EuC2 [I4/mmm], (110) surface, EuC2-terminated, with EuC2 beneath; r²SCAN; moment within spheres of topmost atoms (Eu) 6.61 μB
D019 Co3Pt [P63/mmc], (0001) surface, ending in Co3Pt over Co3Pt; r²SCAN; surface energy 2.10 J/m²
alpha-quartz SiO2, pair made of the O vacancy and S incorporated on the O sublattice (V_O–S_O); HSE (remark: S_O–v_O(-2) has rearranged away from the named sites; the host may rearrange around S_O–v_O(-2)); binding energy (positive if they attract) (Fermi level at the conduction band's bottom) 0.71 eV
ordered CuGa0.5Al0.5SeS [C2], (110) surface, Se-terminated, with Ga beneath, from the bulk band edges; r²SCAN; electron affinity 4.03 eV
rock-salt ZrC, (111) surface, terminated by half a layer of Zr, with C beneath; r²SCAN; outer atoms move out from slab middle (Zr) -0.26 Å
BaIn2(P2O7)2 [C2/c], neutral P vacancy (V_P), at (0.22, 0.04, 0.3), Wyckoff 8f, μ_P at the P-rich limit; r²SCAN; unrelaxed formation energy 16.45 eV; change of net moment 1 μB
Ba3CrN3 [P63/m], (0001) surface, Ba3CrN3-terminated, with Ba3CrN3 beneath; r²SCAN; tensile surface stress averaged over directions 0.7 N/m
CuMg2AlSe4 [I-42m], N incorporated on the Se sublattice (N_Se); r2SCAN with HSE06 band edges (remark: further charges may be stable); zero phonon line (electron capture at charge 0) 1.97 eV; relaxation energy (electron capture at charge 0) 0.27 eV; mean phonon energy (electron capture at charge 0) 50 meV; classical barrier to nonradiative capture (electron capture at charge 0) 2.74 eV; emission peak if radiative (electron capture at charge 0) 1.71 eV; emission width at 300 K (electron capture at charge 0) 0.31 eV
chalcopyrite CdSnAs2 [I-42d], As on Sn's site; r2SCAN+rVV10 with HSE06 band edges; transition level above valence band (+1/0) 0.27 eV; transition level below conduction band (+1/0) 0.00 eV
Cu2ZnSiSe3S [Cm], (110) surface, terminated by half a layer of Se, with Zn beneath, from the bulk band edges; HSE; ionization energy 5.67 eV
monoclinic ZrO2, pair made of Ta incorporated on the Zr sublattice and Ga incorporated on the Zr sublattice (Ta_Zr–Ga_Zr); HSE (remark: the host may rearrange around Ga_Zr–Ta_Zr(+2)); net spin moment (charge +2) 2 μB
GaSe [C2/m]; HSE; theoretical layer band gap 2.78 eV
ordered Mg0.2Cd0.8S [I-4], In incorporated on the Cd sublattice (In_Cd); HSE; transition level above valence band (+1/0) 2.54 eV; transition level below conduction band (+1/0) 0.04 eV
BiNbO4 [P-1], interstitial Bi; r2SCAN with HSE06 band edges (remark: further charges may be stable); zero phonon line (hole capture at charge +1) 2.55 eV; relaxation energy (hole capture at charge +1) 0.74 eV; mean phonon energy (hole capture at charge +1) 43 meV; classical barrier to nonradiative capture (hole capture at charge +1) 1.10 eV; emission peak if radiative (hole capture at charge +1) 1.81 eV; emission width at 300 K (hole capture at charge +1) 0.51 eV
Be2SeS [I-42d], Se vacancy; HSE (remark: further charges may be stable); transition level above valence band (+2/+1) 2.02 eV; transition level below conduction band (+2/+1) 1.68 eV; transition level above valence band (+1/0) 2.09 eV; transition level below conduction band (+1/0) 1.61 eV
Zn3P2S8 [P-4n2], S vacancy (V_S), Wyckoff position 8i (0.03, 0.24, 0.37); r2SCAN with HSE06 band edges (remark: further charges may be stable); transition level above valence band (+2/+1) 0.38 eV; transition level below conduction band (+2/+1) 3.08 eV; transition level above valence band (+1/0) 0.69 eV; transition level below conduction band (+1/0) 2.76 eV
InGaZnO4 [P2/m], zinc divacancy (V_Zn–V_Zn), chemically ordered alloy; HSE (remark: v_Zn–v_Zn(-4) may not be converged; v_Zn–v_Zn can rearrange into a lower defect); transition level above valence band (-3/-4) 2.24 eV; transition level below conduction band (-3/-4) 0.74 eV
wurtz-stannite Cu2CdSnS4, Co incorporated on the Sn sublattice (Co_Sn); DD-RSH-CAM; transition level above valence band (0/-2) 0.66 eV; transition level below conduction band (0/-2) 0.90 eV
Cr2AlC MAX phase [P63/mmc], (10-10) surface, ending in Al (out of Cr2Al) over 2 Cr (out of Cr2Al), 2 C, Cr2Al, Cr2Al and 2 C; r²SCAN; surface energy 1.99 J/m²
C16H14CaN2O4 [C2/c], (010) surface, terminated by 2 H, with 2 H and C2N2 beneath, from the bulk band edges; r2SCAN+rVV10; electron affinity 2.96 eV
YB3O6 [Ibam], N on O's site, site 16k at 0.15 0.4 0.15; r2SCAN with HSE06 band edges; unpaired electrons (charge +2) 1; unpaired electrons (charge +1) 0.00; unpaired electrons (charge 0) 1; unpaired electrons (charge -1) 0.00
Y3IrO6 [R-3], Zr incorporated on the Y sublattice (Zr_Y), at the chemical potential limit most favorable to the defect; r2SCAN with HSE06 band edges (remark: further charges may be stable); formation energy with Fermi level in mid gap 2.11 eV
Ba2MgB2S6 [C2/m], (20-1) surface, ending in S over B; r²SCAN; surface energy 0.48 J/m²
As [R-3m]; r2SCAN+rVV10; exfoliation energy 15.4 meV/Å²; exfoliation energy 94 meV/atom; exfoliation energy without relaxing the layer 28.0 meV/Å²; layer ionisation energy 5.65 eV